Simulation summary

Task: estimate the DFT-r2SCAN result for CuGe₂SiAs₄ [No. 42].
Answer: shear modulus 21.4 GPa, Young's modulus 57.4 GPa, Poisson ratio 0.34, density 5.05 g/cm³, hydrostatic bulk modulus 54.1 GPa and universal anisotropy index 4.4

Task: estimate the DFT-r2SCAN result for Sr₃Ca₄Sn₃N₂ [No. 65].
Answer: shear modulus 35.2 GPa, Young's modulus 83.9 GPa, Poisson ratio 0.19, density 4.25 g/cm³, hydrostatic bulk modulus 44.6 GPa and universal anisotropy index 0.27